According to LDA, a neutral Ir vacancy in Hf5IrNi2 (Fmmm) (32-atom supercell, referenced to the pure elements) (remark: doubtful: it includes the strain energy of another functional's geometry) has a defect formation enthalpy ΔH_f of 4.7 eV.

According to r2SCAN, the (11-20) KTlI2 surface (R-3m) (film 9.8 angstroms in thickness) has a specific surface energy of 0.2 J/m2.

At the HISS level, a B atom occupying a C lattice site in TiTaAlC (P-6m2) (1 out of 8) shows a DOS within ~0.4 eV of E_F of 0.224 states/eV per atom.

According to r2SCAN+SOC, Ru5Pt4 (I4/mmm) has a DOS within ~0.2 eV of E_F of 0.857 states/eV per atom.

According to PBEsol, the (100) HfTa2N surface (P4/nmm) (film 9.8 angstroms in thickness) has an E_vac − E_F of 3.7 eV.

At the PBEsol level, the (311) Pu3Ga surface (Pm-3m) (film 6.7 angstroms in thickness) (remark: not the ground state) shows a calculated band gap of 0.0 eV.

According to PBEsol+DMFT, the (11-20) surface of Ag2PbMnCl6 (R-3) (13.3 Å film) has a largest lasting magnetic moment of any d shell in the paramagnetic regime of 4.874 μB and a largest instantaneous d-electron local moment of 4.886 μB.

According to r2SCAN, WCr5 (P-1) has a DOS within ~0.4 eV of E_F of 0.664 states/eV per atom, a polycrystalline shear modulus in the Voigt-Reuss-Hill approximation of 134.4 GPa, a Young's modulus E in the Hill approximation of 347.9 GPa, a Poisson's ratio (Voigt–Reuss–Hill average) of 0.294, a v_L (polycrystal) of 6.758 km s⁻¹ and a transverse sound velocity v_t of the polycrystalline aggregate of 3.651 km s⁻¹.

According to r2SCAN, Ge substituting for Mo (site 1 of 2) in MoN (P63/mmc) (1 in 16) has a substitutional energy of 3.3 eV.

According to r2SCAN, Hf2Mo3Ge4 (P2_1/c) has a calculated band gap of 0.0 eV.

According to PBEsol, a C atom occupying a N lattice site in Sc4SnBiN2 (P-6m2) (1 out of 8) has a substitutional energy of 2.3 eV.

According to r2SCAN+rVV10, the (010) Ag2Cr2SiS6 surface (C2/m) (film 5.1 angstroms in thickness) (remark: not the ground state) has a calculated band gap of 0.0 eV.